Compound; Symmetry; Functional; Remark; ΔH_mix relative to WO3 (P4/ncc) and MoO3 (P4/ncc) [meV atom⁻¹]
MoWO6; P4/n, No. 85; MACE-MPA-0 (machine-learned potential); doubtful: the cell and its end members may not have kept one structure; 7.321
MoW3O12; P4; HSE06 hybrid DFT; doubtful: the cell and its end members may not have kept one structure; 3.915